Computed values

Formula; System; Functional; Remark; Result
β-Si₃N₄(0001) slab terminated by 6.0 NH₂ and 6.0 NH per square nanometer of surface; "F atom (in F5W; bonded to W; F-W 1.90 Å; one of 4 alike) of the adsorbed product of the step N-H* + WF6 → N-WF5* + HF, surface concentration Γ = 0.67 nm⁻²"; PBEsol ΔSCF on r²SCAN+rVV10 geometries; "not checked against measurements; the product may have lower forms"; F 1s binding energy minus that of F bonded to W in gaseous WF₆ -4.93 eV
the reaction C2H5* → CH3* + CH2* on Si/Ti-terminated Ti5Si3(0001); -; r²SCAN+rVV10//rev-vdW-DF2; "not checked against measurements; run without spin, with rev-vdW-DF2's change with spin added; the program warned about an electronic state"; energy of reaction with all species adsorbed separately -0.64 eV
surface reaction Al(C₂H₅)₃(a) → Al(C₂H₅)₂(a) + C₂H₅(a) on Al-terminated θ-CuAl₂(001) in the presence of preadsorbed Cu (21.9 atoms nm⁻²); surface cell area 1.46 nm²; r²SCAN+rVV10//rev-vdW-DF2; "the same calculation in rev-vdW-DF2 missed its lab check on clean surfaces' barriers; the surface itself rearranges; the layer rearranges into a lower form than its reference; an adsorbed state may be short-lived; the layer has a lower arrangement that the search missed; counts from the reactant's rearranged layer; the layer is metastable"; E_TS − E_IS, with the adsorbed reactant as initial state 0.45 eV
gaseous InH(NMe3); name: hydrido(trimethylamine)indium; ωB97M-V without VV10//ωB97X-D3(BJ); -; molecular dipole moment 3.70 D